{"formula": "PdB", "sg": "Cmcm", "case": "(110) surface", "xc": "r2SCAN", "γ_surf [J/m2]": 1.28}